Simulation summary

Within HSE06 (relaxed in HSE06), an interstitial N2 molecule in amorphous In-Ga-Zn oxide (In:Ga:Zn = 1:1:4) (at a site beside a void where it rests at charge 0 as an N2 molecule, with N bonded to no metal, and N bonded to Zn at 2.30 Å, Fermi level at the conduction band minimum, against N2 gas) (remark: a learned potential made the glass; not checked against measurements; without dispersion; one site in one model) is found to have a formation energy (charge 0) of 0.98 eV.